Simulation summary

| Formula | Space group | Method | Result |
|---|---|---|---|
| Sn₂ZnSr₂ | No. 12 | r2SCAN meta-GGA | electron occupation of the 3d subshell per zinc atom 10; centroid of the occupied Zn 3d PDOS (EF = 0) -7.76 eV; electron occupation of the 5s subshell per tin atom 1.7; centroid of the occupied Sn 5s PDOS (EF = 0) -7.55 eV; electron occupation of the 5p subshell per tin atom 3.8; centroid of the occupied Sn 5p PDOS (EF = 0) -2.27 eV |
| SrLiN | No. 62 | r²SCAN shifted to the HSE06 gap | calculated energy difference ΔE (absorption onset minus band gap) 0.52 eV; photon energy at which the direct absorption coefficient reaches 10 μm⁻¹ 2.94 eV; linear absorption coefficient (direct transitions, 589 nm) 0.49 per μm; theoretical maximum power conversion efficiency of a 0.5 μm thick solar cell from direct absorption 13.9 % |
| InY₃O | No. 40 | r²SCAN+rVV10 | elastic constant C11 126 GPa; elastic constant C12 36.4 GPa; elastic constant C13 40.1 GPa; elastic constant C22 99.3 GPa; elastic constant C23 31.9 GPa; elastic constant C33 93.1 GPa |
| InZnMg₂ | No. 123 | r2SCAN meta-GGA | enthalpy of formation -0.1 eV/atom |
| C₁₂H₁₆Cl₂MnN₂O₃ | No. 2 | r²SCAN+rVV10 | calculated bandgap energy 2.2 eV |
| UCe₂Li₆N₆ | No. 162 | r2SCAN meta-GGA | absolute local spin moment on Ce including SOC 0.47 Bohr magnetons; absolute local spin moment on U including SOC 0.83 Bohr magnetons |
| Cu₂BaSi₂ | No. 139 | r2SCAN meta-GGA | enthalpy of formation -0.3 eV/atom |
| RuSnSr₂O₆ | No. 225 | r2SCAN meta-GGA | nearest-neighbour Ru–O distance 1.98 Å; nearest-neighbour Sn–O distance 2.02 Å; nearest-neighbour Sr–O distance 2.83 Å |
| Bi₂SnTi₈ | No. 12 | r2SCAN meta-GGA | largest on-site spin moment (sphere-integrated) 1.09 Bohr magnetons |
| LaCaTlCl₆ | No. 163 | r²SCAN+rVV10 | m* of holes parallel to the (001) plane 1.0 mₑ; hole effective mass along c 0.99 mₑ |
| AlZnF₆ | No. 148 | r2SCAN meta-GGA | reflectivity for light of wavelength 450 nm 0.0 %; reflectivity for light of wavelength 550 nm 5 %; reflectivity for light of wavelength 633 nm 12 %; reflectivity for light of wavelength 650 nm 14 % |
| Mo₂RbO₂F₉ | No. 13 | r²SCAN+rVV10 | E_hull 0.0 meV/atom; atomization energy per atom 4.68 eV/atom; mass density 3.97 g/cm³ |
| Bi₂LaO₄At | No. 123 | r2SCAN meta-GGA | E_hull 0.0 meV/atom; mass density 8.57 g/cm³; formation enthalpy with spin-orbit coupling -1.875 eV/atom |
| CsUTiTe5 | Pmma | r²SCAN+rVV10 | electron occupation of the 5p subshell per cesium atom 6.0; centroid of the occupied Cs 5p PDOS (EF = 0) -8.83 eV; electron occupation of the 6d subshell per uranium atom 2.6; electron occupation of the 5f subshell per uranium atom 3.0; centroid of the occupied U 5f PDOS (EF = 0) -0.71 eV; electron occupation of the 3d subshell per titanium atom 2.8 |
| UPb₂Li₃S₆ | No. 12 | r2SCAN meta-GGA | mh* (6° from a) 1.1 mₑ; hole eff. mass (b direction) 2.0 mₑ; hole effective mass at 6° from the normal to the ab plane 5.0 mₑ |
| GaInPd₂Ba | No. 129 | r2SCAN meta-GGA | electric field gradient Vzz at Ba -4.50 ×10²¹ V/m²; EFG asymmetry parameter η at the Ba site 0.00; unsigned quadrupole coupling constant (QCC) of Ba 25.7 MHz; frequency of the uppermost Ba NQR line 12.9 MHz; electric field gradient Vzz at In -3.31 ×10²¹ V/m²; EFG asymmetry parameter η at the In site 0.00 |